formula & system & functional & remark & longitudinal sound speed along c at open circuit [km/s] \\
\hline
wurtzite GaN alloyed with B at 20.8% of the cation sites & stress-free, one quasi-random Ga38B10N48 cell & LDA & not checked against measurements & 7.93 \\
w-AlN & stress-free & LDA & - & 10.99 \\
(Zn, Sn)-codoped w-GaN with Zn on 4.17% and Sn on 4.17% of cation sites & stress-free, one quasi-random Ga44Zn2Sn2N48 cell & HSE & not checked against measurements & 7.99 \\
wurtzite Ga₀.₇₅Sc₀.₂₅N alloyed with La at 8.33% of the cation sites & stress-free, one quasi-random Ga32Sc12La4N48 cell & r2SCAN+rVV10 & not checked against measurements & 6.78 \\
wurtzite Al0.67Sc0.33N with Mg on 2.08% of the cation sites and Hf on 2.08% of the cation sites & stress-free, one quasi-random Al30Sc16HfMgN48 cell & LDA & - & 8.18 \\
wurtzite ZnO alloyed with Mg at 33.3% of the cation sites & (0001) film at +3% biaxial strain, one quasi-random Zn32Mg16O48 cell & r2SCAN+rVV10 & not checked against measurements & 6.08 \\
wurtzite AlN with Mg on 25% of the cation sites and Ge on 25% of the cation sites & stress-free, one quasi-random Al24Mg12Ge12N48 cell & HSE & - & 9.44 \\
(Ca, Si)-codoped w-GaN with Ca on 12.5% and Si on 12.5% of cation sites & stress-free, one quasi-random Ga36Ca6Si6N48 cell & r²SCAN & not checked against measurements & 7.82 \\
wurtzite AlN with Zn on 8.33% of the cation sites and Si on 8.33% of the cation sites & (0001) film at +2% biaxial strain, one quasi-random Al40Zn4Si4N48 cell & LDA & not checked against measurements & 10.03 \\
(Zn, Zr)-codoped w-GaN with Zn on 16.7% and Zr on 16.7% of cation sites & stress-free, one quasi-random Ga32Zn8Zr8N48 cell & HSE & not checked against measurements & 6.95 \\
wurtzite AlN doped with 16.7% B on the cation sites, with the dopants aligned in continuous columns along the c axis & stress-free, Al40B8N48 cell & LDA & - & 11.02 \\
wurtzite GaN alloyed with B at 16.7% of the cation sites & (0001) film at -1% biaxial strain, one quasi-random Ga40B8N48 cell & GGA-PBEsol & not checked against measurements & 8.08 \\
(Mg, Hf)-codoped w-AlN with Mg on 16.7% and Hf on 16.7% of cation sites & (0001) film at 0% biaxial strain, one quasi-random Al32Mg8Hf8N48 cell & r2SCAN+rVV10 & not checked against measurements & 7.71 \\
(Zn, Nb)-codoped w-GaN with Zn on 33.3% and Nb on 16.7% of cation sites & stress-free, one quasi-random Ga24Zn16Nb8N48 cell & HSE & not checked against measurements & 6.60 \\
wurtzite Al0.75Sc0.25N with B on 8.33% of the cation sites & (0001) film at +1% biaxial strain, one quasi-random Al32Sc12B4N48 cell & r2SCAN+rVV10 & not checked against measurements & 9.19 \\
Si-doped wurtzite AlN with Si on 6.25% of cation sites and charge-compensating vacancies on 2.08% of cation sites & (0001) film at +2% biaxial strain, one quasi-random Al44Si3N48 cell & GGA-PBEsol & not checked against measurements & 10.22 \\
(Zn, Hf)-codoped w-AlN with Zn on 4.17% and Hf on 4.17% of cation sites & stress-free, one quasi-random Al44Zn2Hf2N48 cell & r²SCAN & - & 9.99 \\
wurtzite ZnO with Cd on 8.33% of the cation sites & stress-free, one quasi-random Zn44Cd4O48 cell & r²SCAN & not checked against measurements & 6.23 \\
(Ca, Ti)-codoped w-GaN with Ca on 12.5% and Ti on 12.5% of cation sites & stress-free, one quasi-random Ga36Ca6Ti6N48 cell & GGA-PBEsol & not checked against measurements & 7.12 \\
(Mg, Zr)-codoped w-GaN with Mg on 16.7% and Zr on 16.7% of cation sites & (0001) film at +2% biaxial strain, one quasi-random Ga32Mg8Zr8N48 cell & GGA-PBEsol & not checked against measurements & 6.61 \\
(Zn, Si)-codoped w-AlN with Zn on 16.7% and Si on 16.7% of cation sites & (0001) film at +1% biaxial strain, one quasi-random Al32Zn8Si8N48 cell & GGA-PBEsol & not checked against measurements & 9.82 \\
wurtzite AlN with Zr on 6.25% of the cation sites and compensating vacancies on 2.08% of the cation sites & (0001) film at -2% biaxial strain, one quasi-random Al44Zr3N48 cell & GGA-PBEsol & not checked against measurements & 10.15 \\
(Be, Hf)-codoped w-AlN with Be on 12.5% and Hf on 12.5% of cation sites & stress-free, one quasi-random Al36Be6Hf6N48 cell & GGA-PBEsol & - & 8.30 \\
wurtzite ZnO alloyed with Mg at 16.7% of the cation sites & (0001) film at -3% biaxial strain, one quasi-random Zn40Mg8O48 cell & r²SCAN & not checked against measurements & 7.29 \\
(B, La)-codoped w-AlN with B on 4.17% and La on 4.17% of cation sites & stress-free, one quasi-random Al44B2La2N48 cell & LDA & - & 10.32 \\
wurtzite AlN alloyed with Er at 4.17% of the cation sites & stress-free, one quasi-random Al46Er2N48 cell & r²SCAN & - & 10.26 \\
(Mg, Hf)-codoped w-GaN with Mg on 25% and Hf on 25% of cation sites & stress-free, one quasi-random Ga24Mg12Hf12N48 cell & LDA & not checked against measurements & 5.77 \\
wurtzite Al0.75Sc0.25N with Ti on 8.33% of the cation sites and C on 8.33% of the anion sites & stress-free, one quasi-random Al32Sc12Ti4C4N44 cell & r²SCAN & - & 8.92 \\
(Be, Ti)-codoped w-AlN with Be on 12.5% and Ti on 12.5% of cation sites & stress-free, one quasi-random Al36Be6Ti6N48 cell & LDA & - & 9.68 \\
(Sr, Sn)-codoped w-GaN with Sr on 12.5% and Sn on 12.5% of cation sites & stress-free, one quasi-random Ga36Sr6Sn6N48 cell & r2SCAN+rVV10 & not checked against measurements; the gap is narrow, which makes responses unsure & 6.88 \\
(Zn, Hf)-codoped w-Al₀.₇₅Sc₀.₂₅N with Zn on 2.08% and Hf on 2.08% of cation sites & stress-free, one quasi-random Al34Sc12HfZnN48 cell & r²SCAN & - & 8.98 \\
(Zn, Si)-codoped w-AlN with Zn on 16.7% and Si on 16.7% of cation sites & stress-free, one quasi-random Al32Zn8Si8N48 cell & LDA & - & 10.19 \\